Simulation summary

| Formula | Symmetry | System | Method | Calculated band gap [eV] |
|---|---|---|---|---|
| CaPd4In2 | - | (100) film, about 12 Å thick (on the ordered crystal's own axes) | PBEsol | 0.00 |
| IrIn2 | I4/mcm | (101) surface, 6.4 Å film | HSE06 | 0.00 |
| B2 P1 Sb1(112̄0) slab | R3m | 8.6 Å film | sX-LDA | 0.68 |
| clinopyroxene CaZnGe2O6 | C2/c | (001) surface, 7.9 Å film | HISS | 5.47 |
| Co3Pd | I4/mmm | (100) surface, 5.4 Å film | HISS | 0.00 |
| Pd1 Y3 Zn2(110) slab | P4/mmm | 7.5 Å film | optB88-vdW | 0.00 |
| Hf2MnIn | P4/mmm | - | v2-sregTM | 0.00 |
| Cd1 Ge1 K2 O4(100) slab | I4̄ | 8.8 Å film | r2SCAN+D3(BJ)-ATM | 2.60 |
| Co1 Ni2 Pt1(100) slab | I4/mmm | 3.6 Å film | PBEsol+SOC | 0.00 |
| Si2CSn | Fmm2 | (100) surface, 12.8 Å film | HISS | 1.47 |
| Nb1 Ta1 V1 W1 | - | (110)-oriented film, about 11 Å thick, with Ti for the outermost Nb | HSE06 | 0.00 |
| Mg1 Pb2 S1 Se2(100) slab | Imm2 | 6.1 Å film | HSE06 | 0.21 |
| Al3P2Sb | Imm2 | (100) surface, 12.1 Å film | mTASK | 1.91 |
| Al3 Hf1 Pd4(112̄0) slab | R3̄m | 4.4 Å film | HSE06 | 0.00 |
| GaAl3N3Sb | P3m1 | sheet, 2 layers | HSE06 | 0.00 |
| NbMo4 | I4/m | (100) surface, 10.6 Å film | HISS | 0.00 |
| Ba2 Ga1 In1 O5 | Cm | - | SCAN | 2.45 |
| MnAgIn2Se2S2 | Fmm2 | - | HSE06 | 0.00 |
| Ag1 Au2(001) slab | I4/mmm | 6.1 Å film | LDA | 0.00 |
| Sn1 Ti2 | Cmcm | - | PBEsol | 0.00 |
| TaPd5Al4 | P4/mmm | - | HSE12s | 0.00 |
| Cu1 In1 La1 | P6̄2m | - | HSE06 | 0.00 |
| Pb7 S5 Se2 | P1̄ | - | HISS | 0.98 |
| In1 Sb1 Te3 | Cm | - | HSE06+D3(BJ) | 0.00 |
| Ir1 Na1 S2 | P3̄m1 | - | LDA | 0.93 |
| Hg1 I1 Sb1 Te1 | Cm | - | HISS | 1.60 |
| wurtzite-derived Mg₂SbN₃(110) slab | Cmc2₁ | 10.2 Å film | HSE06 | 2.36 |
| O8 Si3 Ti1 | P3m1 | - | LDA | 4.28 |
| Ca1 Mg3(101̄0) slab | P6₃/mmc | 11.7 Å film | r²SCAN | 0.00 |
| Al1 Cs1 Te2(100) slab | I4/mcm | 9.0 Å film | HSE06 | 3.25 |
| Co1 Ir1 Ta1(101̄0) slab | P6₃/mmc | 7.3 Å film | HISS+SOC | 0.00 |
| Ta4 W3(010) slab | Cm | 8.0 Å film | r²SCAN | 0.00 |